Computed values

r2SCAN+rVV10 predicts that monolayer α-In2Se3 (octahedral In down) on Rh(100) (remark: the sheet didn't stay whole) has an unrelaxed work of separation W_sep of 4.27 J/m^2, a vertical distance between the monolayer and the surface of 1.65 angstrom, a contact work function of 5.22 eV and a vacuum level change (sheet-covered minus bare surface) of -0.956 eV.
r2SCAN+rVV10 predicts that an Ag(111) contact to 1L InSe has an unrelaxed work of separation W_sep of 0.587 J/m^2, a vertical distance between the monolayer and the surface of 2.68 angstrom, a contact work function of 4.36 eV and a vacuum level change (sheet-covered minus bare surface) of -0.0688 eV.
r2SCAN+rVV10 gives a Ni(111) contact to 1L PtTe2 an unrelaxed work of separation W_sep of 1.63 J/m^2, a vertical distance between the monolayer and the surface of 2.29 angstrom, a contact work function of 5.08 eV and a vacuum level change (sheet-covered minus bare surface) of -0.361 eV.
r2SCAN+rVV10 predicts that monolayer ZrNCl on TiN(100) has an unrelaxed work of separation W_sep of 0.799 J/m^2, a vertical distance between the monolayer and the surface of 2.77 angstrom, a contact work function of 2.90 eV and a vacuum level change (sheet-covered minus bare surface) of 1.72 eV.
r2SCAN+rVV10 gives a Pb(111) contact to 1L phosphorene an unrelaxed work of separation W_sep of 0.488 J/m^2, a vertical distance between the monolayer and the surface of 3.25 angstrom, a contact work function of 3.88 eV and a vacuum level change (sheet-covered minus bare surface) of 0.515 eV.
r2SCAN+rVV10 gives a TaN(110) contact to 1L ZrS3 (remark: the sheet didn't stay whole) an unrelaxed work of separation W_sep of 7.01 J/m^2, a vertical distance between the monolayer and the surface of 2.45 angstrom, a contact work function of 4.34 eV and a vacuum level change (sheet-covered minus bare surface) of 0.196 eV.
r2SCAN+rVV10 predicts that monolayer MoSSe (Se side down) on Ta(110) has an unrelaxed work of separation W_sep of 1.83 J/m^2, a vertical distance between the monolayer and the surface of 2.37 angstrom, a contact work function of 4.97 eV and a vacuum level change (sheet-covered minus bare surface) of 0.260 eV.
r2SCAN+rVV10 gives a Pd(100) contact to 1L ZrSe3 (remark: the sheet didn't stay whole) an unrelaxed work of separation W_sep of 2.00 J/m^2, a vertical distance between the monolayer and the surface of 2.24 angstrom, a contact work function of 5.15 eV and a vacuum level change (sheet-covered minus bare surface) of -0.148 eV.
r2SCAN+rVV10 gives monolayer PtTe2 on Pd(111) an unrelaxed work of separation W_sep of 1.92 J/m^2, a vertical distance between the monolayer and the surface of 2.29 angstrom, a contact work function of 5.36 eV and a vacuum level change (sheet-covered minus bare surface) of -0.612 eV.
r2SCAN+rVV10 predicts that monolayer PtSe2 on VS2 has an unrelaxed work of separation W_sep of 0.307 J/m^2, a vertical distance between the monolayer and the surface of 3.24 angstrom, a contact work function of 5.68 eV and a vacuum level change (sheet-covered minus bare surface) of -0.343 eV.
r2SCAN+rVV10 gives an Au(110) contact to 1L PtTe2 an unrelaxed work of separation W_sep of 1.11 J/m^2, a vertical distance between the monolayer and the surface of 2.46 angstrom, a contact work function of 5.03 eV and a vacuum level change (sheet-covered minus bare surface) of -0.480 eV.
r2SCAN+rVV10 predicts that a Ga(010) contact to 1L SnSe2 (remark: the sheet didn't stay whole) has an unrelaxed work of separation W_sep of 3.79 J/m^2, a vertical distance between the monolayer and the surface of 1.73 angstrom, a contact work function of 4.82 eV and a vacuum level change (sheet-covered minus bare surface) of 0.605 eV.
r2SCAN+rVV10 predicts that a Ti3C2Cl2 contact to 1L InSe has an unrelaxed work of separation W_sep of 0.217 J/m^2, a vertical distance between the monolayer and the surface of 3.42 angstrom, a contact work function of 4.55 eV and a vacuum level change (sheet-covered minus bare surface) of 0.0682 eV.
r2SCAN+rVV10 predicts that a Bi(0001) contact to 1L ZrNCl has an unrelaxed work of separation W_sep of 0.218 J/m^2, a vertical distance between the monolayer and the surface of 3.43 angstrom, a contact work function of 4.15 eV and a vacuum level change (sheet-covered minus bare surface) of 0.597 eV.
r2SCAN+rVV10 gives monolayer HfS2 on CuZn(110) an unrelaxed work of separation W_sep of 0.488 J/m^2, a vertical distance between the monolayer and the surface of 2.76 angstrom, a contact work function of 4.78 eV and a vacuum level change (sheet-covered minus bare surface) of 0.334 eV.
r2SCAN+rVV10 predicts that a PdTe2 contact to 1L MoS2 has an unrelaxed work of separation W_sep of 0.289 J/m^2, a vertical distance between the monolayer and the surface of 3.41 angstrom, a contact work function of 4.80 eV and a vacuum level change (sheet-covered minus bare surface) of 0.0966 eV.
r2SCAN+rVV10 gives an Y(0001) contact to 1L WSi2N4 (remark: the sheet didn't stay whole) an unrelaxed work of separation W_sep of 2.17 J/m^2, a vertical distance between the monolayer and the surface of 2.62 angstrom, a contact work function of 3.17 eV and a vacuum level change (sheet-covered minus bare surface) of 0.810 eV.
r2SCAN+rVV10 predicts that a RuAl(110) contact to 1L PbI2 (remark: the sheet didn't stay whole) has an unrelaxed work of separation W_sep of 1.07 J/m^2, a vertical distance between the monolayer and the surface of 2.63 angstrom, a contact work function of 4.82 eV and a vacuum level change (sheet-covered minus bare surface) of -0.260 eV.
r2SCAN+rVV10 gives a Cu(100) contact to 1L PtTe2 an unrelaxed work of separation W_sep of 1.34 J/m^2, a vertical distance between the monolayer and the surface of 2.35 angstrom, a contact work function of 4.68 eV and a vacuum level change (sheet-covered minus bare surface) of -0.0505 eV.
r2SCAN+rVV10 predicts that a TaN(110) contact to 1L ZrNCl (remark: the sheet didn't stay whole) has an unrelaxed work of separation W_sep of 1.72 J/m^2, a vertical distance between the monolayer and the surface of 2.34 angstrom, a contact work function of 4.39 eV and a vacuum level change (sheet-covered minus bare surface) of 0.0320 eV.
r2SCAN+rVV10 predicts that a VN(100) contact to 1L α-In2Se3 (tetrahedral In down) has an unrelaxed work of separation W_sep of 0.425 J/m^2, a vertical distance between the monolayer and the surface of 3.10 angstrom, a contact work function of 3.80 eV and a vacuum level change (sheet-covered minus bare surface) of 1.58 eV.
r2SCAN+rVV10 gives monolayer PbI2 on In(101) an unrelaxed work of separation W_sep of 0.247 J/m^2, a vertical distance between the monolayer and the surface of 3.57 angstrom, a contact work function of 3.95 eV and a vacuum level change (sheet-covered minus bare surface) of -0.0598 eV.
r2SCAN+rVV10 gives a W(111) contact to 1L PdS2 (remark: the sheet didn't stay whole) an unrelaxed work of separation W_sep of 6.41 J/m^2, a vertical distance between the monolayer and the surface of 1.35 angstrom, a contact work function of 4.25 eV and a vacuum level change (sheet-covered minus bare surface) of 1.16 eV.
r2SCAN+rVV10 predicts that a NbSe2 contact to 1L SnSe has an unrelaxed work of separation W_sep of 0.440 J/m^2, a vertical distance between the monolayer and the surface of 3.05 angstrom, a contact work function of 5.73 eV and a vacuum level change (sheet-covered minus bare surface) of -0.819 eV.